[r2SCAN+rVV10] bare Ge(100), with buckled dimers (p(2×2)), reaction Zr(NMe2)4 → Zr(NMe2)3* + NMe2* (dissociative adsorption), 1.28 nm² simulation cell: ZPE correction to the adsorption energy of the unreacted adsorbed state = 0.06 eV, change in zero-point energy from the separated reactants to the product = 0.04 eV